OH-terminated amorphous Al<sub>2</sub>O<sub>3</sub> (7.2 OH nm⁻²), reaction Mo(C6H6)2 → Mo(C6H6)* + C6H6 at a full inhibitor layer of acetic acid (bound by AcOH + OH* → C2H3O2* + H2O; 5.4 per nm²), less one molecule per cell,, 1.11 nm² surface unit cell | HSE06-D3(BJ)//r2SCAN+rVV10 (remark: not checked against measurements; a structure isn't fully relaxed; one patch of a glass that a learned potential made; the reference layer relaxed to a lower form; the separated products may be too high; the slab has a lower form) | ΔE<sub>rxn</sub> (separated reactants → separated products): 2.26 eV
p-OSG (SiCOH) with 2 CH3 per 3 Si (cell composition Si<sub>27</sub>C<sub>18</sub>O<sub>45</sub>H<sub>54</sub>), reaction Si-CH3 + H2 → Si-H + CH4 of one molecule with one Si-CH3 bond, lowest obtained in a survey of bonds of the same type | r2SCAN on r2SCAN+rVV10 geometries (remark: the same calculation in r2SCAN+rVV10 missed its lab check on reaction energies; the glass is a bond-switching model) | overall reaction energy from the separated molecule and glass to the reacted glass and gaseous by-product (negative if exothermic): -0.23 eV